Simulation summary

Task: estimate the HSE06 + Boltzmann transport with a constant relaxation time result for Ba5Al5Pb in P-6m2 (r2SCAN structure) (remark: the same calculation in r2SCAN missed its lab check on Hall coefficients for a constant mean free path).
Answer: ordinary weak-field Hall coefficient at 295 K (negative if electron-like) (field along a) 9.48 ×10⁻¹⁰ m³/C, ordinary weak-field Hall coefficient at 295 K (negative if electron-like) (field along c) -13.9 ×10⁻¹⁰ m³/C and ordinary weak-field Hall coefficient at 295 K (negative if electron-like) (averaged over directions) 1.69 ×10⁻¹⁰ m³/C

Task: estimate the HSE06 + Boltzmann transport with a constant relaxation time result for Hg3 Zr1 in Pm-3m (r2SCAN structure) (remark: the same calculation in r2SCAN missed its lab check on Hall coefficients for a constant mean free path; the lattice has imaginary phonons at 295 K in one or more functionals; the mean Hall coefficient's sign depends on the scattering that is assumed).
Answer: ordinary weak-field Hall coefficient at 295 K (negative if electron-like) -2.30 ×10⁻¹⁰ m³/C

Task: estimate the LAK + Boltzmann transport with a constant mean free path result for YPd2In in Fm-3m (r2SCAN structure) (remark: the same calculation in r2SCAN missed its lab check; the lattice has imaginary phonons at 295 K in one or more functionals; the mean Hall coefficient's sign depends on the scattering that is assumed).
Answer: ordinary weak-field Hall coefficient at 295 K (negative if electron-like) 0.952 ×10⁻¹⁰ m³/C

Task: estimate the LAK + Boltzmann transport with a constant mean free path result for O1 Zr3 in R32 (r2SCAN structure) (remark: the same calculation in r2SCAN missed its lab check; so anisotropic that a polycrystal's value can lie far from the mean).
Answer: ordinary weak-field Hall coefficient at 295 K (negative if electron-like) (field along a) -8.12 ×10⁻¹⁰ m³/C, ordinary weak-field Hall coefficient at 295 K (negative if electron-like) (field along c) -7.61 ×10⁻¹⁰ m³/C and ordinary weak-field Hall coefficient at 295 K (negative if electron-like) (averaged over directions) -7.95 ×10⁻¹⁰ m³/C

Task: estimate the HSE06 + Boltzmann transport with a constant relaxation time result for Li2BaMg2Ge2 in R-3m (r2SCAN structure) (remark: the same calculation in r2SCAN missed its lab check on Hall coefficients for a constant mean free path; its Fermi surface is small, so slight doping could change this greatly).
Answer: ordinary weak-field Hall coefficient at 295 K (negative if electron-like) (field along a) -366 ×10⁻¹⁰ m³/C, ordinary weak-field Hall coefficient at 295 K (negative if electron-like) (field along c) 673 ×10⁻¹⁰ m³/C and ordinary weak-field Hall coefficient at 295 K (negative if electron-like) (averaged over directions) -19.9 ×10⁻¹⁰ m³/C

Q: What does r²SCAN + SOC + Boltzmann transport with a constant mean free path give for α-Nb2C in Pnma (r2SCAN structure, axes b < c < a) (remark: the same calculation in r2SCAN missed its lab check)?
A: The ordinary weak-field Hall coefficient at 295 K (negative if electron-like) (field along a) is -13.4 ×10⁻¹⁰ m³/C, the ordinary weak-field Hall coefficient at 295 K (negative if electron-like) (field along b) is -27.0 ×10⁻¹⁰ m³/C, the ordinary weak-field Hall coefficient at 295 K (negative if electron-like) (field along c) is -11.8 ×10⁻¹⁰ m³/C and the ordinary weak-field Hall coefficient at 295 K (negative if electron-like) (averaged over directions) is -17.4 ×10⁻¹⁰ m³/C.

Task: estimate the r²SCAN + SOC + Boltzmann transport with a constant mean free path result for Al3 Pt5 in Pbam (r2SCAN structure, axes c < a < b) (remark: the same calculation in r2SCAN missed its lab check).
Answer: ordinary weak-field Hall coefficient at 295 K (negative if electron-like) (field along a) -9.37 ×10⁻¹⁰ m³/C, ordinary weak-field Hall coefficient at 295 K (negative if electron-like) (field along b) -4.54 ×10⁻¹⁰ m³/C, ordinary weak-field Hall coefficient at 295 K (negative if electron-like) (field along c) -1.68 ×10⁻¹⁰ m³/C and ordinary weak-field Hall coefficient at 295 K (negative if electron-like) (averaged over directions) -5.20 ×10⁻¹⁰ m³/C

Task: estimate the LAK + Boltzmann transport with a constant relaxation time result for Cu1 Lu1 Sn1 in P63/mmc (r2SCAN structure) (remark: the same calculation in r2SCAN missed its lab check on Hall coefficients for a constant mean free path; the mean Hall coefficient's sign depends on the scattering that is assumed).
Answer: ordinary weak-field Hall coefficient at 295 K (negative if electron-like) (field along a) 2.29 ×10⁻¹⁰ m³/C, ordinary weak-field Hall coefficient at 295 K (negative if electron-like) (field along c) 3.95 ×10⁻¹⁰ m³/C and ordinary weak-field Hall coefficient at 295 K (negative if electron-like) (averaged over directions) 2.84 ×10⁻¹⁰ m³/C

Task: estimate the r²SCAN + SOC + Boltzmann transport with a constant relaxation time result for skutterudite RhP3 (r2SCAN structure) (remark: the same calculation in r2SCAN missed its lab check on Hall coefficients for a constant mean free path; its Fermi surface is small, so slight doping could change this greatly; the mean Hall coefficient's sign depends on the scattering that is assumed).
Answer: ordinary weak-field Hall coefficient at 295 K (negative if electron-like) 390 ×10⁻¹⁰ m³/C

Q: What does PBEsol + Boltzmann transport with a constant relaxation time give for LuRhGe in Pnma (r2SCAN structure, axes b < a < c) (remark: the same calculation in r2SCAN missed its lab check on Hall coefficients for a constant mean free path)?
A: The ordinary weak-field Hall coefficient at 295 K (negative if electron-like) (field along a) is 2.67 ×10⁻¹⁰ m³/C, the ordinary weak-field Hall coefficient at 295 K (negative if electron-like) (field along b) is 2.10 ×10⁻¹⁰ m³/C, the ordinary weak-field Hall coefficient at 295 K (negative if electron-like) (field along c) is -3.23 ×10⁻¹⁰ m³/C and the ordinary weak-field Hall coefficient at 295 K (negative if electron-like) (averaged over directions) is 0.516 ×10⁻¹⁰ m³/C.

Task: estimate the r²SCAN + Boltzmann transport with a constant mean free path result for Ca1 In4 Ir1 in Pmma (r2SCAN structure, axes b < c < a) (remark: this method missed its lab check).
Answer: ordinary weak-field Hall coefficient at 295 K (negative if electron-like) (field along a) 8.01 ×10⁻¹⁰ m³/C, ordinary weak-field Hall coefficient at 295 K (negative if electron-like) (field along b) 2.14 ×10⁻¹⁰ m³/C, ordinary weak-field Hall coefficient at 295 K (negative if electron-like) (field along c) 9.83 ×10⁻¹⁰ m³/C and ordinary weak-field Hall coefficient at 295 K (negative if electron-like) (averaged over directions) 6.66 ×10⁻¹⁰ m³/C

Q: What does LAK + Boltzmann transport with a constant relaxation time give for Ag1 Y1 in Pm-3m (r2SCAN structure) (remark: the same calculation in r2SCAN missed its lab check on Hall coefficients for a constant mean free path)?
A: The ordinary weak-field Hall coefficient at 295 K (negative if electron-like) is 0.819 ×10⁻¹⁰ m³/C.

Task: estimate the HSE06 + Boltzmann transport with a constant mean free path result for Rh1 Zn13 in C2/m (r2SCAN structure, axes c < b < a) (remark: the same calculation in r2SCAN missed its lab check; a component's sign depends on the scattering that is assumed).
Answer: ordinary weak-field Hall coefficient at 295 K (negative if electron-like) (averaged over directions) 0.936 ×10⁻¹⁰ m³/C

Q: What does r²SCAN + Boltzmann transport with a constant mean free path give for Ca1 Pd1 Si1 in P21/c (r2SCAN structure, axes b < a < c) (remark: this method missed its lab check; a component's sign depends on the scattering that is assumed; the bands' parts of the mean Hall coefficient nearly cancel, so unequal scattering could change even its sign)?
A: The ordinary weak-field Hall coefficient at 295 K (negative if electron-like) (averaged over directions) is 0.433 ×10⁻¹⁰ m³/C.

Q: What does PBEsol + Boltzmann transport with a constant relaxation time give for In3 Lu5 in P63/mcm (r2SCAN structure) (remark: the same calculation in r2SCAN missed its lab check on Hall coefficients for a constant mean free path; a lower, magnetic state may exist; a component's sign depends on the scattering that is assumed)?
A: The ordinary weak-field Hall coefficient at 295 K (negative if electron-like) (field along a) is -3.16 ×10⁻¹⁰ m³/C, the ordinary weak-field Hall coefficient at 295 K (negative if electron-like) (field along c) is 8.96 ×10⁻¹⁰ m³/C and the ordinary weak-field Hall coefficient at 295 K (negative if electron-like) (averaged over directions) is 0.882 ×10⁻¹⁰ m³/C.

Q: What does RPBE + Boltzmann transport with electron-phonon scattering give for ordered Mg0.5Zn0.5Ag in Fm-3m (remark: the same calculation in r2SCAN missed its lab check on Hall coefficients for a constant mean free path)?
A: The ordinary weak-field Hall coefficient at 295 K (negative if electron-like) is 0.219 ×10⁻¹⁰ m³/C and the phonon-limited Hall mobility at 295 K is 3.9 cm²/(V s).

Q: What does r²SCAN + Boltzmann transport with a constant relaxation time give for Cu4 Na1 S4 in P-3m1 (r2SCAN structure) (remark: this method missed its lab check on Hall coefficients for a constant mean free path; so anisotropic that a polycrystal's value can lie far from the mean; numerically unsure, as it hardly conducts in one direction)?
A: The ordinary weak-field Hall coefficient at 295 K (negative if electron-like) (field along a) is 10.5 ×10⁻¹⁰ m³/C, the ordinary weak-field Hall coefficient at 295 K (negative if electron-like) (field along c) is 10.6 ×10⁻¹⁰ m³/C and the ordinary weak-field Hall coefficient at 295 K (negative if electron-like) (averaged over directions) is 10.5 ×10⁻¹⁰ m³/C.

Task: estimate the LAK + Boltzmann transport with a constant relaxation time result for Cu1 Mg4 Y1 in Cmmm (r2SCAN structure, axes c < a < b) (remark: the same calculation in r2SCAN missed its lab check on Hall coefficients for a constant mean free path; a component's sign depends on the scattering that is assumed; so anisotropic that a polycrystal's value can lie far from the mean).
Answer: ordinary weak-field Hall coefficient at 295 K (negative if electron-like) (field along a) -0.185 ×10⁻¹⁰ m³/C, ordinary weak-field Hall coefficient at 295 K (negative if electron-like) (field along b) 0.409 ×10⁻¹⁰ m³/C, ordinary weak-field Hall coefficient at 295 K (negative if electron-like) (field along c) -1.55 ×10⁻¹⁰ m³/C and ordinary weak-field Hall coefficient at 295 K (negative if electron-like) (averaged over directions) -0.441 ×10⁻¹⁰ m³/C

Q: What does r²SCAN + SOC + Boltzmann transport with a constant relaxation time give for β-MoB in Cmcm (r2SCAN structure, axes c < a < b) (remark: the same calculation in r2SCAN missed its lab check on Hall coefficients for a constant mean free path)?
A: The ordinary weak-field Hall coefficient at 295 K (negative if electron-like) (field along a) is -0.815 ×10⁻¹⁰ m³/C, the ordinary weak-field Hall coefficient at 295 K (negative if electron-like) (field along b) is -0.834 ×10⁻¹⁰ m³/C, the ordinary weak-field Hall coefficient at 295 K (negative if electron-like) (field along c) is -1.96 ×10⁻¹⁰ m³/C and the ordinary weak-field Hall coefficient at 295 K (negative if electron-like) (averaged over directions) is -1.20 ×10⁻¹⁰ m³/C.

Task: estimate the HSE06 + Boltzmann transport with a constant relaxation time result for La1 Ni1 Sb1 in P63/mmc (r2SCAN structure) (remark: the same calculation in r2SCAN missed its lab check on Hall coefficients for a constant mean free path; the mean Hall coefficient's sign depends on the scattering that is assumed; so anisotropic that a polycrystal's value can lie far from the mean).
Answer: ordinary weak-field Hall coefficient at 295 K (negative if electron-like) (field along a) 24.8 ×10⁻¹⁰ m³/C, ordinary weak-field Hall coefficient at 295 K (negative if electron-like) (field along c) 29.9 ×10⁻¹⁰ m³/C and ordinary weak-field Hall coefficient at 295 K (negative if electron-like) (averaged over directions) 26.5 ×10⁻¹⁰ m³/C

Task: estimate the PBEsol + Boltzmann transport with electron-phonon scattering result for C2 La1 Ni1 in Amm2 (axes a < b < c) (remark: the same calculation in r2SCAN missed its lab check on Hall coefficients for a constant mean free path; so anisotropic that a polycrystal's value can lie far from the mean).
Answer: ordinary weak-field Hall coefficient at 295 K (negative if electron-like) (field along a) 9.18 ×10⁻¹⁰ m³/C, ordinary weak-field Hall coefficient at 295 K (negative if electron-like) (field along b) -0.315 ×10⁻¹⁰ m³/C, ordinary weak-field Hall coefficient at 295 K (negative if electron-like) (field along c) 0.126 ×10⁻¹⁰ m³/C, ordinary weak-field Hall coefficient at 295 K (negative if electron-like) (averaged over directions) 3.00 ×10⁻¹⁰ m³/C and phonon-limited Hall mobility at 295 K (from the means over directions) 3.8 cm²/(V s)

Q: What does r²SCAN + SOC + Boltzmann transport with a constant mean free path give for C1 Ge3 Y5 in P63/mcm (r2SCAN structure) (remark: the same calculation in r2SCAN missed its lab check; so anisotropic that a polycrystal's value can lie far from the mean)?
A: The ordinary weak-field Hall coefficient at 295 K (negative if electron-like) (field along a) is 8.12 ×10⁻¹⁰ m³/C, the ordinary weak-field Hall coefficient at 295 K (negative if electron-like) (field along c) is -36.2 ×10⁻¹⁰ m³/C and the ordinary weak-field Hall coefficient at 295 K (negative if electron-like) (averaged over directions) is -6.65 ×10⁻¹⁰ m³/C.

Task: estimate the PBEsol + Boltzmann transport with a constant relaxation time result for B2 Mo2 Ru1 in Pnnm (r2SCAN structure, axes c < a < b) (remark: the same calculation in r2SCAN missed its lab check on Hall coefficients for a constant mean free path; the mean Hall coefficient's sign depends on the scattering that is assumed; so anisotropic that a polycrystal's value can lie far from the mean).
Answer: ordinary weak-field Hall coefficient at 295 K (negative if electron-like) (field along a) -2.48 ×10⁻¹⁰ m³/C, ordinary weak-field Hall coefficient at 295 K (negative if electron-like) (field along b) 1.05 ×10⁻¹⁰ m³/C, ordinary weak-field Hall coefficient at 295 K (negative if electron-like) (field along c) 0.579 ×10⁻¹⁰ m³/C and ordinary weak-field Hall coefficient at 295 K (negative if electron-like) (averaged over directions) -0.283 ×10⁻¹⁰ m³/C

Task: estimate the r²SCAN + Boltzmann transport with electron-phonon scattering result for kotulskite (PdTe) in P63/mmc (remark: this method missed its lab check on Hall coefficients for a constant mean free path; may not be converged).
Answer: ordinary weak-field Hall coefficient at 295 K (negative if electron-like) (field along a) 1.36 ×10⁻¹⁰ m³/C, ordinary weak-field Hall coefficient at 295 K (negative if electron-like) (field along c) -1.81 ×10⁻¹⁰ m³/C, ordinary weak-field Hall coefficient at 295 K (negative if electron-like) (averaged over directions) 0.305 ×10⁻¹⁰ m³/C and phonon-limited Hall mobility at 295 K (from the means over directions) 1.0 cm²/(V s)